Simulation summary

## splitting of chemisorbed CH$_{3}$CH into adsorbed CH$_{3}$C and a hydrogen adatom on Si-terminated C54-type TiSi$_{2}$(111)
rev-vdW-DF2 results
remark: this method missed its lab check
forward barrier E$_{a}$,fwd, referenced to the adsorbed reactant: 0.59 eV

## the reaction BH2* → BH* + H* on Ni(111)
RPBE//rev-vdW-DF2 results
forward barrier E$_{a}$,fwd, referenced to the adsorbed reactant: 0.15 eV

## decomposition of Zn(C$_{2}$H$_{5}$)* to Zn* + C$_{2}$H$_{5}$* over Ru(0001)
RPBE//rev-vdW-DF2 results
forward barrier E$_{a}$,fwd, referenced to the adsorbed reactant: 0.75 eV

## reaction cyclo[C(CH3)CH2CH2CHCH]* → MeCpH* + H* on Ir(111), MeCpH: 1-methylcyclopentadiene
RPBE//rev-vdW-DF2 results
forward barrier E$_{a}$,fwd, referenced to the adsorbed reactant: 0.44 eV

## the reaction CH2* → CH* + H* on Al-terminated γ-TiAl(110)
RPBE//rev-vdW-DF2 results
forward barrier E$_{a}$,fwd, referenced to the adsorbed reactant: 0.50 eV

## the reaction CH2CHCHCHO* → CH2CHCHCO* + H* on Rh(211)
optB88-vdW//rev-vdW-DF2 results
remark: the same calculation in rev-vdW-DF2 missed its lab check
forward barrier E$_{a}$,fwd, referenced to the adsorbed reactant: 0.89 eV

## elementary step MoOF* + * → MoF* + O* on Mo(110)
RPBE//rev-vdW-DF2 results
forward barrier E$_{a}$,fwd, referenced to the adsorbed reactant: 0.56 eV

## elementary step CH$_{4}$* → CH$_{3}$* + H* on β-Mo$_{2}$N(001) (Mo/N termination)
RPBE//rev-vdW-DF2 results
remark: the reactant is unbound in this method, so this means little
forward barrier E$_{a}$,fwd, referenced to the adsorbed reactant: 0.90 eV

## the reaction CoCp(CO)2* → Co(cyclo[CCHCHCHCH])(CO)2* + H* on Si-terminated CoSi2(111)
optB88-vdW//rev-vdW-DF2 results
remark: the same calculation in rev-vdW-DF2 missed its lab check
forward barrier E$_{a}$,fwd, referenced to the adsorbed reactant: 0.96 eV
TS energy vs. gas-phase reactant: -0.36 eV

## the reaction cyclo[C(CH2CH3)CH2CH2CH2CH2]* → cyclo[C(CH2CH3)CH2CH2CH2CH]* + H* on Si-terminated NiSi2(111)
RPBE//rev-vdW-DF2 results
forward barrier E$_{a}$,fwd, referenced to the adsorbed reactant: 1.46 eV

## reaction CH3CH(CH3)NC(CH3)(O)NCH(CH3)CH3* → iPr-amd* + O* on Co(0001), iPr-amd: N,N'-diisopropylacetamidinate
RPBE//rev-vdW-DF2 results
forward barrier E$_{a}$,fwd, referenced to the adsorbed reactant: 0.09 eV

## MoO$_{2}$I$_{2}$(ads) → MoOI$_{2}$(ads) + O(ads) on Si-terminated Mo$_{3}$Si(110)
optB88-vdW//rev-vdW-DF2 results
remark: the same calculation in rev-vdW-DF2 missed its lab check; it probably has a faster way to split
forward barrier E$_{a}$,fwd, referenced to the adsorbed reactant: 0.72 eV
TS energy vs. gas-phase reactant: -3.14 eV

## scission of chemisorbed Ir(CO) into adsorbed Ir and adsorbed CO on Al/Ir-terminated IrAl(110)
rev-vdW-DF2 results
remark: this method missed its lab check
forward barrier E$_{a}$,fwd, referenced to the adsorbed reactant: 0.66 eV

## reaction Ti(N(CH3)2)3(NH3)(Cp)* → Ti(N(CH3)2)2(NH3)(Cp)* + N(CH3)2* on N/Ti-terminated TiN(100)
optB88-vdW//rev-vdW-DF2 results
remark: the same calculation in rev-vdW-DF2 missed its lab check; only an estimate, as no saddle converged
forward barrier E$_{a}$,fwd, referenced to the adsorbed reactant: 1.36 eV

## Si$_{2}$H$_{6}$* → 2 SiH$_{3}$* on the Si-terminated (112) surface of tetragonal WSi$_{2}$
optB88-vdW//rev-vdW-DF2 results
remark: the same calculation in rev-vdW-DF2 missed its lab check
forward barrier E$_{a}$,fwd, referenced to the adsorbed reactant: 0.66 eV
TS energy vs. gas-phase reactant: 0.19 eV

## elementary step CH$_{2}$NH* → CH$_{2}$N* + H* on the N-terminated (10$\bar{1}$1) surface of ε-phase TaN
r²SCAN+rVV10//rev-vdW-DF2 results
remark: the same calculation in rev-vdW-DF2 missed its lab check
forward barrier E$_{a}$,fwd, referenced to the adsorbed reactant: 1.59 eV
TS energy vs. gas-phase reactant: -2.07 eV